Computed values

formula, case, functional, remark, Arrhenius activation energy of molecular desorption (250 °C) [eV], log10 of the rate constant of molecular desorption in s⁻¹ (150 °C), log10 of the rate constant of molecular desorption in s⁻¹ (250 °C), log10 of the rate constant of molecular desorption in s⁻¹ (350 °C)
clean tungsten (110) surface, "Mo(CO)6 adsorbed on a full inhibitor layer of pyrrole (bound by pyrrole → C4H4N* + ½ H2; 4.7 per nm²), 1.48 nm² periodic slab model", transition-state theory on optB88-vdW//r2SCAN+rVV10, not checked against measurements; with estimated vibrations, 0.68, 8.2, 9.8, 10.9